GaAl<sub>5</sub>O<sub>9</sub> [P-3, No. 147] was studied in r²SCAN, where its weight gain in the first step of nickel uptake equals 35.8 %.

Within r²SCAN, TaW<sub>3</sub>C<sub>4</sub> [P-6m2, No. 187] is found to have a weight gain in the first step of nickel uptake of 3.8 %.